| formula | space group | case | expt. | functional | remark | result |
|---|---|---|---|---|---|---|
| Ge10Sn3SiC2 | Cm, No. 8 | - | - | SevenNet-l3i5 (machine-learned potential) | - | volume 22 Å³/atom |
| UCo6Ge6 | P6/mmm, No. 191 | - | - | HSE12 | doubtful: the cells may be in different spin or electronic states, so their differences needn't come from the stated change | net magnetic moment 1.0 μB/atom |
| zinc-blende BeS | F-43m, No. 216 | (111) plane strained biaxially by -1.5% | - | GGA-PBEsol | - | volume 14 Å³/atom |
| Zr3TiO8 | P-43m, No. 215 | (001) plane strained biaxially by -1.2% | - | HSE06 | - | calculated band gap 5.2 eV |
| Hg4SnS5 | R-3m, No. 166 | - | - | GGA-PBEsol | - | formation energy -0.2 eV/atom |
| WReTe4 | Pmmn, No. 59 | - | - | rev-vdW-DF2 | - | volume 26 Å³/atom |
| SiSSe | P2_1/c, No. 14 | under uniaxial strain of +2% in the [001] direction, other dimensions fixed | - | HSE06+D3 | - | mean distance to the nearest neighbour 2.176 Å; shortest distance from S to its first shell of neighbours 2.130 Å; longest distance from S to its first shell of neighbours 2.135 Å |
| orthorhombic perovskite MgTiO3 | Pnma, No. 62 | - | MgTiO3 (geikielite (hexagonal), R-3): refractive index = 2.19 (mean index) | r²SCAN | - | onset of strong absorption (10 per μm) 3.238 eV; reflectance at 589 nm 18.70 %; refractive index at 589 nm 2.524; extinction coefficient at 589 nm 0.000; refractive index at 193 nm 2.051; extinction coefficient at 193 nm 0.846 |